DFT results

According to transition-state theory with Eckart tunneling on ωB97M-V//ωB97X-D3(BJ), the protolytic elimination of CH4 from Al(CH3)3 + H2O2 to form Al(CH3)2(OOH) in the gas phase (remark: this method missed its lab check on rates; overstated, as the saddle lies below the reactants) has a log10(k∞/k_coll) at 100 °C of -3.9, a log10(k∞/k_coll) at 200 °C of -4.0, a log10(k∞/k_coll) at 300 °C of -4.1 and a log10(k∞/k_coll) at 400 °C of -4.1. At the r²SCAN ΔSCF level, a Zn atom (neighbours O at 1.92, 2.00 and 2.01 Å; H at 1.75 Å; nearest metal In at 2.96 Å; 1.75 Å from the defect) at interstitial H (charge -1; as H on metal; nearest metals Zn at 1.7 Å, In at 2.1 Å, Zn at 2.9 Å, Ga at 3.0 Å and In at 3.2 Å) in amorphous InGaZnO4 (remark: not checked against measurements; a learned potential made the glass; usually not the lowest form at this charge; includes a lasting rearrangement of the glass; without the cell's charged background, about 0.2 eV higher per unit of positive charge) shows a core-electron binding energy shift ΔCEBE of Zn 2p from the Zn mean in the defect-free film of 0.17 eV. According to HSE06 on r²SCAN+rVV10 geometries, polar orthorhombic Hf0.5Zr0.5O2 with Ge substituting for 6.25% of the cations (clamped to the polar phase's (111) plane at 0% biaxial strain, in its own lowest orientation, one quasi-random Hf15Zr15Ge2O64 cell) (remark: not checked against measurements) has a HOMO energy relative to the polar Pca2_1 film, anion-aligned of 0.00 eV and a CBM relative to the polar Pca21 film's CBM, anion-aligned of 0.00 eV. At the ωB97M-V//r²SCAN+rVV10 level, the reaction O-H* + (O)2Hf(NEtMe)2* → (O)3Hf(NEtMe)* + HNEtMe (later ligand exchange; following O-H* + Hf(NEtMe)4 → O-Hf(NEtMe)3* + HNEtMe and then O-H* + O-Hf(NEtMe)3* → (O)2Hf(NEtMe)2* + HNEtMe; the grafted Hf is bonded to two O and one OH of the surface) on hydroxylated α-Al2O3 substrate, (0001) face, bridging OH site density 15.3 nm⁻² (1.37 nm² cell) (remark: not checked against measurements) shows a reaction energy ΔEr to the isolated products of 0.13 eV, a pre-desorption reaction energy (to adsorbed products) of -0.95 eV and a desorption energy of the gaseous product of 1.08 eV.